Calculations on the etch step *RuCl3 + *Cl → RuCl4(g) (the Ru is an adatom, and takes Cl from the terrace) on Ru(0001) with 4.0 Cl per nm² on its terrace (1.01 nm² cell) with r²SCAN+rVV10 (remark: the saddle may be that of another motion) yield a Ru-Cl separation at the saddle point (bond formed in the reaction) of 3.81 angstrom, a Ru–Cl distance at the saddle point, shorter of two bonds broken by the reaction of 2.42 angstrom, a r‡(Ru-Cl), longer of two cleaved bonds of 2.83 angstrom and a lower bound for the TS imaginary mode (magnitude) of 61 cm⁻¹.